Calculated properties

formula; space group; case; method; remark; result
Cl4Dy6H8O3; No. 156; (0001)-oriented surface, against: GaAs; band alignment (HSE06, as a correction to r2SCAN+rVV10); "from the mean of two unlike faces; 4f levels left out"; "E_CBM − E_CBM(GaAs) for the most stable facet in HSE06 -0.21 eV; E_v(GaAs) − E_v (HSE06, lowest-energy facet) 0.74 eV; lowest carrier injection barrier from GaAs calculated with the HSE06 hybrid functional -0.21 eV"
BaSrCdMoO6; P21; (001) surface, against: GaAs; band alignment (HSE06, as a correction to r2SCAN+rVV10); "from the mean of two faces 2.3 eV apart; about 1.6 eV less on a face of like energy"; E_CBM − E_CBM(GaAs) for the most stable facet in HSE06 1.73 eV